{"compound": "zinc-blende InAs", "space_group": "F-43m, cubic", "system": "arsenic monovacancy (V_As), charge +3, no free-carrier scattering, 1e20 defects/cm³, 300 K, relaxation-time approximation", "method": "HSE06 (partly with r2SCAN force constants) + T-matrix and Boltzmann transport", "remark": "the same calculation in r2SCAN missed its lab check on dopants that give free carriers; the defect's scattering is probably a little low; a lower structure may have been missed; this charge state may not be the stable one", "phonon frequency at 50% thermal conductivity accumulation [THz]": 0.74, "phonon mean free path (MFP) at which cumulative κ reaches 50% of the total [nm]": 300}
{"compound": "Br-covered Ag(100) at a coverage of 6.0 Br atoms/nm², starting from the clean surface", "system": "1.33 nm² cell", "method": "rev-vdW-DF2//r2SCAN+rVV10", "remark": "r2SCAN+rVV10 missed its lab check on level shifts", "work function (WF) [eV]": 5.68, "work-function difference, modified minus unmodified surface [eV]": 1.15}
{"compound": "As substituting for Si at the coincidence interface of C54 TiSi2(001) with Ti-terminated TiN(111)", "system": "one solute atom per 1.38 nm², matched at 7:19 surface cells, rotated by 4.2°, TiN strained by -3.1% and -3.6%, with a the shortest axis and c the longest", "method": "RPBE", "remark": "not checked against measurements; an idealized interface, with no sites tried inside the TiN; the host has moments that may be an artifact; the interface was relaxed in a higher electronic state", "ΔE_seg for the lowest-energy segregation site, bulk TiSi₂ substitutional reference (negative = attractive) [eV]": -0.38}
{"compound": "ordered Ge₀.₂₅Si₀.₇₅", "space_group": "P-4m2, tetragonal", "system": "Ir_Si, an ordered alloy, on the 1c site with 4 Si neighbours at a mean 2.36 Å", "method": "HSE06", "shortest Ir–Si bond length, q = 0 [Å]": 2.31, "off-centre displacement of the Ir atom at charge 0 [Å]": 0.09, "shortest Ir–Si bond length, q = -1 [Å]": 2.28, "off-centre displacement of the Ir atom at charge -1 [Å]": 0.25}
{"compound": "diamond-cubic Ge", "space_group": "Fd-3m", "system": "Br on Ge's site, charge +1, no free-carrier scattering, 1e20 defects/cm³", "method": "HSE06 (partly with r2SCAN force constants) + T-matrix and Boltzmann transport", "remark": "the same calculation in r2SCAN missed its lab check on dopants that give free carriers; rough, as its electronic state depends on the k-points; rough, as an atom is too loosely held to be harmonic", "reduction in lattice thermal conductivity at 300 K [%]": 54, "increase in thermal resistivity at 300 K [m K/kW]": 17}
{"compound": "the gas-phase ion-pair formation e⁻ + Zn(Me-amd) → Zn⁺ + Me-amd⁻ + e⁻", "system": "Me-amd: N,N'-dimethylacetamidinato", "method": "r2SCAN-D4//ωB97X-D3(BJ)", "remark": "not checked against measurements", "thermochemical onset at 0 K [eV]": 9.10}
{"compound": "gaseous GeH3(vinyl)⁺", "system": "doublet, cation of: vinylgermane", "method": "ωB97X-D3(BJ)", "highest net Hirshfeld spin carried by any one H atom bonded only to the central Ge": 0.05, "Hirshfeld spin population of the vinyl group": 0.88}
{"compound": "initially bare bixbyite In2O3(111), after adsorbing 3.4 HCl per nm²", "system": "removal of one surface atom as H2O(g), 1.78 nm² cell", "method": "rev-vdW-DF2//r2SCAN+rVV10", "remark": "not checked against measurements; an upper bound", "minimum removal energy over the sites sampled, any ligands coming from the surface [eV]": 0.72}